Simulation summary

Q: What does HSE06 hybrid DFT give for a N atom occupying a S lattice site in stibnite (Sb2S3) (Wyckoff position 4c, coordinated by 3 Sb at an average distance of 2.75 Å) (remark: this charge state isn't settled)?
A: The shortest N–S bond length, q = +5 is 1.51 Å, the distance of the N atom from the lattice site, charge +5 is 0.56 Å, the shortest N–S bond length, q = +4 is 1.51 Å, the distance of the N atom from the lattice site, charge +4 is 0.43 Å, the shortest N–S bond length, q = +3 is 1.62 Å and the distance of the N atom from the lattice site, charge +3 is 0.32 Å.